Calculated properties

LDA gives KNaSrCaBr6 (R3, rhombohedral) a direction-averaged hole mass mh (harmonic mean) of 0.951 m₀ and an alloy formation enthalpy from the R3 parent compounds KNaSr2Br6 and KNaCa2Br6 of 3.223 meV per atom.
SCAN+rVV10 gives K4InBrCl4 (Cm, monoclinic) a direction-averaged hole mass mh (harmonic mean) of 1.014 m₀.
GGA-PBEsol predicts that K3Na3AsP2H3 (R3, rhombohedral) has a direction-averaged hole mass mh (harmonic mean) of 0.967 m₀, a Hill shear modulus of 9.09 GPa, a Young's modulus E in the Hill approximation of 23.35 GPa, a highest zone-center phonon frequency of the computed cell of 2143 cm^-1, an alloy formation enthalpy from the P3m1 parent compounds KNaPH and KNaAsH of 0.713 meV per atom and a ν (Hill average) of 0.284.
SCAN predicts that Cs3RbPd2H8 (P-4, tetragonal) (remark: doubtful) has a direction-averaged hole mass mh (harmonic mean) of 8.615 m₀.
HSE predicts that Cu4Ge2SeS5 (P1, triclinic) (remark: doubtful) has a direction-averaged hole mass mh (harmonic mean) of 0.382 m₀.
LDA gives magnesium orthogermanate (Pbam, orthorhombic) a direction-averaged hole mass mh (harmonic mean) of 1.721 m₀.
r²SCAN+D3(BJ) gives a two-dimensional crystal of Al2Se5 (C2/m, monoclinic) (2 layers thick) a direction-averaged hole mass mh (harmonic mean) of 0.751 m₀.
HLE17 gives Ta2O5 (C2/m) a direction-averaged hole mass mh (harmonic mean) of 1.450 m₀.
GGA-PBEsol gives Mg2Cd6TeSSe6 (P1) a direction-averaged hole mass mh (harmonic mean) of 0.292 m₀ and an alloy formation enthalpy from the Cm parent compounds MgCd3SSe3 and MgCd3TeSe3 of 0.744 meV per atom.
N12 gives a sheet of Ga6Te4SeS (Cm) (1 layer) a direction-averaged hole mass mh (harmonic mean) of 0.537 m₀.
GGA-PBEsol predicts that Be2Si2As3P (Pm) (remark: doubtful) has a direction-averaged hole mass mh (harmonic mean) of 0.277 m₀.
GGA-PBEsol predicts that K2InGaTe4 (I-4, tetragonal) has a direction-averaged hole mass mh (harmonic mean) of 0.400 m₀ and a highest zone-center phonon frequency of the computed cell of 214.2 cm^-1.
r²SCAN gives Cd4Al3GaAs4S4 (R3m, rhombohedral) a direction-averaged hole mass mh (harmonic mean) of 0.253 m₀ and an alloy formation enthalpy from the R3m parent compounds CdGaAsS and CdAlAsS of 0.652 meV per atom.
HSE12s gives sodium copper trifluoride (Pnma, orthorhombic) a direction-averaged hole mass mh (harmonic mean) of 3.847 m₀ and a largest local magnetic moment (spin contribution) of 0.879 μB.
LDA predicts that magnesium scandium selenide spinel has a direction-averaged hole mass mh (harmonic mean) of 0.398 m₀.
r²SCAN-L gives Ba2SrCaSe4 (P2/m, monoclinic) a direction-averaged hole mass mh (harmonic mean) of 0.557 m₀.
r²SCAN predicts that Zr3Ni4BiAsSb2 (I222, orthorhombic) has a direction-averaged hole mass mh (harmonic mean) of 0.505 m₀ and an alloy formation enthalpy from the I-42m parent compounds Zr3Ni4Bi2Sb2 and Zr3Ni4As2Sb2 of 10.86 meV per atom.
r²SCAN gives AgBiSF2 (Cmcm, orthorhombic) a direction-averaged hole mass mh (harmonic mean) of 1.539 m₀.
r²SCAN gives FrCs2NbO4 (I-42m, tetragonal) (remark: doubtful) a direction-averaged hole mass mh (harmonic mean) of 4.039 m₀.
LDA predicts that a two-dimensional crystal of ordered HfS1.5Se0.5 (Pm, monoclinic) (number of layers: 1) has a direction-averaged hole mass mh (harmonic mean) of 0.210 m₀.
HSE gives CsRbPdH4 (I-4m2, tetragonal) (remark: doubtful) a direction-averaged hole mass mh (harmonic mean) of 7.391 m₀.
LDA gives Cs2TlCl5 (I4mm, tetragonal) a direction-averaged hole mass mh (harmonic mean) of 2.410 m₀.
PBEsol+D3 predicts that SrCaBi2O6 (R3, rhombohedral) has a direction-averaged hole mass mh (harmonic mean) of 1.389 m₀, a Hill shear modulus of 46.32 GPa, a Young's modulus E in the Hill approximation of 121.0 GPa, a highest zone-center phonon frequency of the computed cell of 512.0 cm^-1, a ν (Hill average) of 0.306 and a longitudinal sound speed in the polycrystalline material of 4.926 km/s.
r²SCAN+D3(BJ) gives a two-dimensional crystal of SnZrBr6 (C2/m, monoclinic) (number of layers: 1) a direction-averaged hole mass mh (harmonic mean) of 0.289 m₀.